Calculated properties

Ba2FeTaO6 (P4/mmm), +1.6% biaxial strain in the (001) plane; r2SCAN+rVV10 (remark: not the ground state); density of states within about 0.2 eV of the Fermi energy: 0.128 states/eV per atom; spin polarisation near the Fermi level: -65.36 %; maximum atom-resolved spin moment: 4.080 Bohr magnetons
KNbSe3 (Pm-3m); LDA; density of states within about 0.2 eV of the Fermi energy: 0.478 states/eV per atom
copper(II) fluoride (Cmce), lattice parameters set to AuF2 values; optB88-vdW; density of states within about 0.2 eV of the Fermi energy: 0.716 states/eV per atom
MoPt2 (Immm), at 4 gigapascals; r2SCAN; density of states within about 0.2 eV of the Fermi energy: 0.580 states/eV per atom; average Fermi velocity: 5.641 10⁵ m/s
W3Mo3Pt2 (P-4m2); LDA+SOC; density of states within about 0.2 eV of the Fermi energy: 0.839 states/eV per atom
Mo5Cu3Ni2 (Cm), at 10 gigapascals; r2SCAN+rVV10; density of states within about 0.2 eV of the Fermi energy: 0.719 states/eV per atom
CsLaGe2O6 (P4/mmm), lattice parameters set to CsLaSn2O6 values; PBEsol; density of states within about 0.2 eV of the Fermi energy: 0.224 states/eV per atom
HfNiGa (P-62m); SCAN; density of states within about 0.2 eV of the Fermi energy: 0.281 states/eV per atom
CoSn2Si2 (C2/m); HSE06; density of states within about 0.2 eV of the Fermi energy: 0.338 states/eV per atom
Co3Cu (P-6m2), -1.6% isotropic strain within the (0001) plane; LDA; density of states within about 0.2 eV of the Fermi energy: 1.014 states/eV per atom; average Fermi velocity: 2.747 10⁵ m/s; spin polarisation near the Fermi level: -58.91 %; maximum atom-resolved spin moment: 1.540 Bohr magnetons
BaPdBi2 (Cmcm); PBEsol; density of states within about 0.2 eV of the Fermi energy: 0.341 states/eV per atom
MnFe2Ni (P4/mmm); PBEsol+SOC (remark: doubtful); density of states within about 0.2 eV of the Fermi energy: 1.087 states/eV per atom; maximum atom-resolved spin moment: 1.811 Bohr magnetons; maximum on-site orbital magnetic moment (absolute value): 0.044 Bohr magnetons
TiAg2Al (Fm-3m); SOGGA; density of states within about 0.2 eV of the Fermi energy: 0.558 states/eV per atom; average Fermi velocity: 4.071 10⁵ m/s; polycrystalline shear modulus in the Voigt-Reuss-Hill approximation: 35.17 GPa; Hill-averaged Young's modulus: 96.99 GPa; second-order elastic constant C11: 142.5 GPa; second-order elastic constant C12: 129.0 GPa
BaCaSnBiO6 (F-43m); r2SCAN-L; density of states within about 0.2 eV of the Fermi energy: 0.113 states/eV per atom
Nb3Cr3Ge2 (R32), lattice parameters set to V3Cr3Ge2 values; r2SCAN; density of states within about 0.2 eV of the Fermi energy: 0.411 states/eV per atom
Au3Bi (I4/mmm); PBEsol; density of states within about 0.2 eV of the Fermi energy: 0.424 states/eV per atom; average Fermi velocity: 6.717 10⁵ m/s
VW5Sn2 (P-4m2); r2SCAN; density of states within about 0.2 eV of the Fermi energy: 0.529 states/eV per atom
MoNi3Co2 (P-6m2); mBEEF; density of states within about 0.2 eV of the Fermi energy: 1.028 states/eV per atom; spin polarisation near the Fermi level: -51.45 %; maximum atom-resolved spin moment: 1.954 Bohr magnetons
Mg5Y3 (I4/mmm); SOGGA11; density of states within about 0.2 eV of the Fermi energy: 0.818 states/eV per atom
Pt8Cu (I4/mmm); LDA; density of states within about 0.2 eV of the Fermi energy: 1.326 states/eV per atom
RuIrCo (P3m1); optB88-vdW; density of states within about 0.2 eV of the Fermi energy: 1.092 states/eV per atom; spin polarisation near the Fermi level: 1.54 %; maximum atom-resolved spin moment: 1.424 Bohr magnetons
Al3Te4 (C2/m); r2SCAN; density of states within about 0.2 eV of the Fermi energy: 0.203 states/eV per atom
Lu3PBi2 (P-3m1), lattice parameters set to Y3PBi2 values; PBEsol; density of states within about 0.2 eV of the Fermi energy: 0.249 states/eV per atom
Au5Ge (R32); LDA; density of states within about 0.2 eV of the Fermi energy: 0.288 states/eV per atom
Ga4BAs4Sb (R3m); r2SCAN; density of states within about 0.2 eV of the Fermi energy: 0.044 states/eV per atom
Y3PdZn2 (P4/mmm), +2.4% uniaxial strain along [001]; TM; density of states within about 0.2 eV of the Fermi energy: 0.738 states/eV per atom
Ni2MnSb (Fm-3m), lattice parameters set to Ni2MnGa values; PBEsol; density of states within about 0.2 eV of the Fermi energy: 0.457 states/eV per atom; average Fermi velocity: 5.307 10⁵ m/s; spin polarisation near the Fermi level: -4.51 %; maximum atom-resolved spin moment: 3.127 Bohr magnetons
Zr3Co2Ga3 (P-62m); vdW-DF-C09; density of states within about 0.2 eV of the Fermi energy: 0.574 states/eV per atom
Sc6N (P-31m), on the lattice of Sc6O; PBEsol; density of states within about 0.2 eV of the Fermi energy: 1.560 states/eV per atom
Ti4C3O (Cmmm); PBEsol+U; density of states within about 0.2 eV of the Fermi energy: 0.308 states/eV per atom
RuZn2Cu4 (R3m); PBEsol; density of states within about 0.2 eV of the Fermi energy: 0.507 states/eV per atom
AuSi (P6_3/mmc); HISS+SOC; density of states within about 0.2 eV of the Fermi energy: 0.286 states/eV per atom; average Fermi velocity: 10.37 10⁵ m/s